Computed values

reaction in which aqueous H2O2 retains its O–O bond while splitting the Zr–N bond of a Zr(OH)3-NHZr(OH)3 cluster mimicking an oxidized zirconium nitride surface, pathway with the entering group first bound to the metal, at 1 M etchant with 3 more explicit waters; ωB97M-V/SMD//B3LYP-D4 (remark: this method missed its lab check; includes the metal's uptake of water; the metal may hold too few waters; forms with a further bridge, which can be much lower, were left out); electronic energy of the fourth transition state relative to the separated reactants (Zr-N breaks and H transfer) -175.8 kJ/mol
adsorbate-free Ta(110), reaction BH3 → BH2* + H* (dissociative adsorption), lateral cell area of 1.23 nm²; r²SCAN+rVV10 (remark: not checked against measurements); energy of adsorption before reaction, with negative values for bound states -3.18 eV; ΔE_rxn from the separated reactants to the product -3.71 eV; reaction energy relative to the separated reactants, product at the best site found -3.92 eV
reaction CO2* → CO* + O* on Ru(10-15) precovered with 8.9 CO per nm², lateral cell area: 1.35 nm²; rev-vdW-DF2 (remark: this method missed its lab check on clean surfaces' barriers; the layer rearranges into a higher form than its reference, and a lower one may exist; the search may have missed a lower arrangement of the layer); energy barrier for the surface reaction from the adsorbed initial state 0.71 eV; activation barrier for the back reaction starting from separately adsorbed products 1.15 eV; coverage-induced shift of the transition-state energy from its clean-surface value, both relative to the gas phase 0.94 eV
gas-phase ligand-exchange reaction Ru(CH3)2Cl2 + Al(CH3)3 → Ru(CH3)3Cl + Al(CH3)2Cl; transition-state theory with Eckart tunneling on r²SCAN-D4//ωB97X-D3(BJ) (remark: not checked against measurements; in ωB97M-V at 300 °C it's limited by collisions, so only an upper bound; needs a change of spin, so may be far slower; overstated, as the saddle lies below the reactants); log10 of the high-pressure-limit rate constant (cm³ molecule⁻¹ s⁻¹) for the triplet pathway at 100 °C -9.5; log10 of the high-pressure-limit rate constant (cm³ molecule⁻¹ s⁻¹) for the triplet pathway at 200 °C -9.5; log10 of the high-pressure-limit rate constant (cm³ molecule⁻¹ s⁻¹) for the triplet pathway at 300 °C -9.5; log10 of the high-pressure-limit rate constant (cm³ molecule⁻¹ s⁻¹) for the triplet pathway at 400 °C -9.7
reaction Mo(N(CH3)2)2* → Mo(CH3NCH2)(N(CH3)2)* + H* on Mo/Si-terminated tetragonal MoSi2(110); RPBE//rev-vdW-DF2 (remark: the barrier may be too low, as DFT didn't follow the whole path); energy barrier for the surface reaction from the adsorbed initial state 0.73 eV
α-cristobalite SiO2(101) with 4.9 single silanols per nm², band of the C-H stretch of CH2 bonded to C and N (mixed with the antisymmetric C-H stretch of CH2 bonded to two C; the highest in wavenumber of 3 such; one mode per cell) at the reacting site after the step O-H* + SiMe3(NC4H8) → O-SiMe2(NC4H8)* + CH4, 1.6 nm² cell; rev-vdW-DF2 (remark: not checked against measurements; the product may have lower forms); IR intensity per cell from the dynamic dipole normal to the surface 1.4 km/mol
interstitial H near the interface of amorphous Y2O3 on amorphous SiO2, 3.9 Å into the amorphous SiO2 from interface 1, bonded to 1 O at charge +1, bonded to 1 Si at charge -1; r2SCAN meta-GGA (remark: one site in one model; a metastable level in HSE06; the same calculation in HSE06 missed its lab check); E(+1/0) − EV, with EV of amorphous Y2O3 3.05 eV
amorphous In-Ga oxide (In:Ga = 1:5), H atom (of a hydroxyl; nearest O at 0.974 and 2.07 Å; its O has Ga at 1.89 Å (which has 4 O), Ga at 2.03 Å (6 O)) at interstitial H (charge +1; as a hydroxyl; nearest metals Ga at 2.3 Å, Ga at 2.5 Å, Ga at 2.5 Å, Ga at 2.7 Å and Ga at 3.2 Å); LAK on r²SCAN geometries (remark: such values missed their lab check, which had only other elements; a learned potential made the glass); ²H quadrupole coupling constant C_Q 0.265 MHz; quadrupole asymmetry parameter η 0.10
ordered In0.75Al0.25As (space group P-43m), K substitutional on In, ordered alloy; r²SCAN+rVV10; Q_Bader(K), q = 0 0.75 e; Q_Bader(K), q = -2 0.73 e
β-silicon nitride, defect pair of a Ti substitutional on Si and a C substitutional on Si, charge -3, spin 1/2, about C1 symmetry, nucleus: Si with 4 N at 1.67 to 1.76 Å, 3.32 Å from the atom with the most spin; HSE06 hybrid DFT (remark: the isotropic part lacks core polarization); isotropic hyperfine constant a(²⁹Si) -22.5 MHz; anisotropic HF interaction constant b for ²⁹Si (defined by A∥ = a + 2b) -1.41 MHz
cuprite (cuprous oxide), defect pair of a H interstitial and a Na substitutional on Cu, charge +1, atom: O with 1 H at 0.98 Å, 3 Cu at 1.90 to 1.96 Å and 1 Na at 2.32 Å, 1.0 Å from the defect; r2SCAN meta-GGA; ground-state partial charge on oxygen from Bader analysis -1.25 e; defect-induced change in the Bader charge on oxygen -0.15 e
gaseous ZnCl2, name: zinc dichloride; binary-encounter-Bethe (BEB) theory on G0W0 levels//ωB97X-D3(BJ) (remark: not checked against measurements); incident electron energy at maximum ionization cross section 76 eV
rutile TiO2 (space group P42/mnm), Al on Ti's site next to a vacancy of O, charge +1, atom: O with 1 Al at 1.87 Å and 2 Ti at 1.93 to 1.98 Å, 1.9 Å from the defect; HSE06 ΔSCF on r²SCAN geometries (remark: such values missed their lab check); binding-energy shift of the O 1s photoemission peak from its position in the defect-free material 0.02 eV
amorphous In-Ga mixed oxide with a molar In-to-Ga ratio of 1:1, Ga atom (bonded to 4 O; 3.97 Å from the defect) at an O vacancy with one H 2.6 Å away (charge -1; as H on metal; the missing O was bonded to 2 In and 1 Ga; the metals nearest to the vacant site are Ga at 1.6 Å, In at 1.9 Å, In at 2.0 Å, Ga at 3.6 Å and In at 3.7 Å); LAK on r²SCAN geometries (remark: such values missed their lab check; a learned potential made the glass; metals trap two of the electrons, and in HSE06 such forms are almost never as stable as charge +1); ⁷¹Ga QCC (C_Q) -20.5 MHz
H3PO4(aq) + Ge(OH)2(GeH3)(OGeH3)(aq) → P(O)(OH)2(OGe(OH)2(GeH3))(aq) + GeH3(OH)(aq), 1 M undissociated species in pure water, implicit solvent only; ωB97M-V/SMD//B3LYP-D4 (remark: checked against only a few measurements); Gibbs free energy of reaction at 25 °C -12.7 kJ/mol; ΔE_rxn (electronic) -19.9 kJ/mol
monolayer of WS2, one impact of a neutral 25 eV Ar atom, incident along the normal, aimed at a point 0.1 Å from the highest W atom, on a line that passes 1.77 Å from S at the top and 1.80 Å from S at the top, slab at 0 K, at the moment of the greatest force on the projectile; r²SCAN+rVV10 on r²SCAN geometries (remark: not checked against measurements; one trajectory, not a mean); P.E. w.r.t. the resting slab and a non-interacting projectile 18.16 eV
C2H5(ads) → CH3(ads) + CH2(ads) on C54-TiSi2(131), Si/Ti-terminated, Miller indices referred to axes a < b < c; RPBE//rev-vdW-DF2 (remark: not checked against measurements); reaction energy with each species adsorbed separately 0.03 eV
solid Hf(C7H13N2)2(NEt2)2 (C7H13N2 has SMILES CN=C(C)C=C(C)[N-]C), molecular solid in P21/c, primitive cell of 4 formula units, assumed to pack like the corresponding zirconium compound; rev-vdW-DF2; calculated density 1.509 g/cm³; lattice parameter along the unique axis 14.211 angstrom
interstitial H in amorphous In-Ga-Mg oxide (In:Ga:Mg = 1:1:1), 154-atom sample no. 3; HSE06 + transition-state theory with r²SCAN prefactors (remark: a learned potential made the glass; the activation energy is too high, to judge by measurements on In-Ga-Zn oxides); Ea of defect diffusion in charge state +1, 100–400 °C 1.49 eV; log10 of the diffusion pre-exponential factor D0 in cm²/s, charge state +1, 100 to 400 °C -1.0
c-indium oxide, C substitutional on O, charge +3, spin 1/2, about C1 symmetry, nucleus: O with 4 In at 2.16 to 2.24 Å, 3.35 Å from the atom with the most spin; HSE06 hybrid DFT (remark: this charge is never the stable one); site-projected net spin of p character (PAW sphere) 0.039 electrons
a single W adatom on Cu(111) with Au in a quarter of its top layer; r²SCAN+rVV10 (remark: not checked against measurements; the added element's arrangement is assumed); hopping barrier along the easiest diffusion direction 0.201 eV; barrier for replacement of a surface-layer atom by the adatom (exchange process) 0.752 eV
TaP (space group I41md), free-standing 1.14 nm thick (001) film, 8 atomic layers, unlike faces with the top one Ta-terminated, with 9 N atoms/nm² adsorbed in an ordered layer on the top face, 300 K, current along the more conductive in-plane <100> axis; PBEsol on rescaled r²SCAN geometries (remark: not checked against measurements); ballistic conductance per unit width at E − EF = -0.2 eV 8.44 G₀/nm; ballistic conductance per unit width at E − EF = -0.1 eV 8.25 G₀/nm; ballistic conductance per unit width at E − EF = +0.1 eV 4.43 G₀/nm; ballistic conductance per unit width at E − EF = +0.2 eV 3.81 G₀/nm
H-elimination step cyclo[CCH2CH2CHCHCH2CHCH]* → cyclo[CCH2CH2CHCCH2CHCH]* + H* on an Rh(100) slab; harmonic transition-state theory on optB88-vdW//rev-vdW-DF2 (remark: the same calculation in rev-vdW-DF2 missed its lab check on barriers); log10(kf/s⁻¹) at 200 °C 10.6; log10(kf/s⁻¹) at 300 °C 11.0; log10(kf/s⁻¹) at 400 °C 11.4; log10 of the backward rate constant in site⁻¹ s⁻¹ at 300 °C and unit coverages 8.1
adsorbate-free InP(110), band of the C-H stretch of CH3 bonded to N (the lower in wavenumber of 2 such; one mode per cell) at the reacting site after the step SiMe3(NMe2) → SiMe3* + NMe2*, A_cell = 1.5 nm²; DFT (PBEsol) (remark: not checked against measurements; the product may have lower forms; rough, from few k-points); total in-plane IR intensity per cell (both components added) 210 km/mol
amorphous In-Zn mixed oxide with a molar In-to-Zn ratio of 1:1, In atom (bonded to 5 O at 2.03 to 2.36 Å), undefected host, quenched structure no. 5; r²SCAN with semicore states (remark: such values missed their lab check, which had only other elements; a learned potential made the glass); ¹¹⁵In nuclear quadrupole coupling constant (C_Q) -351 MHz
AlN (aluminum nitride), defect pair of a N vacancy and a Be substitutional on Al, charge +1, spin 1/2, about Cs symmetry, nucleus: Al with 4 N at 1.88 to 1.91 Å, 3.0 Å from the atom with the most spin, mean of 2 alike; PBEsol on HSE06 geometries (remark: the isotropic part lacks core polarization); ²⁷Al isotropic hyperfine coupling constant 11.2 MHz; ²⁷Al dipolar hyperfine coupling b (A∥ = a_iso + 2b) 0.84 MHz
amorphous Ga-Zn mixed oxide with a molar Ga-to-Zn ratio of 1:5, Zn atom (bonded to 4 O; 3.12 Å from the defect) at an O vacancy (charge 0; the missing O was bonded to 1 Ga and 3 Zn; nearest metals Ga at 1.5 Å, Zn at 1.6 Å, Zn at 2.7 Å, Zn at 2.8 Å and Zn at 3.1 Å); HSE06 on r²SCAN geometries (remark: such values missed their lab check; a learned potential made the glass); electric quadrupole interaction constant C_Q(⁶⁷Zn) 19.2 MHz
amorphous Ga-Zn mixed oxide with a molar Ga-to-Zn ratio of 1:2, O atom (neighbours Zn at 1.93 Å (which has 4 O), Zn at 1.97 Å (4 O), Zn at 2.02 Å (4 O), Ga at 2.07 Å (5 O)), no defects, quench #7, broadening = 1 eV, energy calibrated to expt. ZnO peak; r²SCAN with a full core hole (remark: such values missed their lab check; a learned potential made the glass); O K-edge XANES onset energy at σ = 0.25 Mb 532.26 eV; E_centroid (O K-edge XAS, 528–548 eV) 538.69 eV; O K-edge XANES peak energy (peak 1 of 2) 534.3 eV; position of the 2nd of 2 oxygen K-edge absorption peaks 539.1 eV
amorphous In-Ga-Zn oxide (In:Ga:Zn = 3:2:1), O atom (bonded to 2 In, 1 Ga and 1 Zn; 2.77 Å from the defect) at an O vacancy with one H 2.0 Å away (charge -1; as H on metal; the missing O was bonded to 3 In and 1 Ga; the metals nearest to the vacant site are Ga at 1.8 Å, In at 1.8 Å, In at 2.2 Å, In at 2.4 Å and Ga at 3.8 Å); r2SCAN meta-GGA (remark: such values missed their lab check; a learned potential made the glass; it may ionize in a larger cell; metals trap two of the electrons, and in HSE06 such forms are almost never as stable as charge +1); ¹⁷O C_Q -2.46 MHz; quadrupole asymmetry parameter η 0.27
Ga3AlP4 (space group P-43m), Ca on Al's site, an ordered alloy, with the pure elements as reservoirs; r²SCAN with HSE06 band edges (remark: not converged with the cell's size; not checked against measurements); formation energy with the Fermi level at midgap 1.20 eV; defect charge state q (EF at midgap) -1 e
CH3CH* → CH3C* + H* on Al/Cu-terminated η2-CuAl(001) (axes b < c < a); harmonic transition-state theory on rev-vdW-DF2 (remark: this method missed its lab check on barriers); log10(kf/s⁻¹) at 200 °C -3.2; log10(kf/s⁻¹) at 300 °C -0.3; log10(kf/s⁻¹) at 400 °C 1.8; log10 of the backward rate constant in site⁻¹ s⁻¹ at 300 °C and unit coverages 3.1
alpha-Al2O3 (space group R-3c), Be on Al's site, charge +2, spin 3/2, about C3 symmetry, nucleus: O with 1 Be at 1.58 Å and 3 Al at 1.88 to 2.05 Å, 2.76 Å from the atom with the most spin, mean of 3 alike; r²SCAN on HSE06 geometries; ¹⁷O quadrupolar coupling constant CQ 1.51 MHz; integrated spin magnetization in the atom's Voronoi volume 0.044 electrons